{"formula": "amorphous HfO2 on amorphous Al2O3", "case": "Hf atom (bonded to 6 O at 1.99 to 2.63 Å; 2.1 Å from the defect's centre; 2.8 Å into the amorphous HfO2 from the interface) at an O vacancy (charge 0; 1.7 Å into the amorphous HfO2 from the interface) in a stack", "xc": "HSE06 ΔSCF", "remark": "atoms' shifts narrowly missed their lab check; one small model of the interface; the frozen core made Hf's shifts 21% too large in test molecules", "E_B − ⟨E_B⟩ for Hf 4f (average taken inside the amorphous HfO2 without the defect) [eV]": 0.02}
{"formula": "monoclinic hafnia", "sg": "P21/c", "case": "H_i-N_i complex, charge +2, atom: Hf with 7 O at 2.02 to 2.25 Å, 1 H at 2.38 Å and 1 N at 2.45 Å, 2.4 Å from the defect", "xc": "PBEsol ΔSCF on r2SCAN geometries", "remark": "such values missed their lab check, which had only other elements; the frozen core may make Hf's shifts 10 to 20% too large", "change in hafnium 4f binding energy from its perfect-crystal value [eV]": 0.68}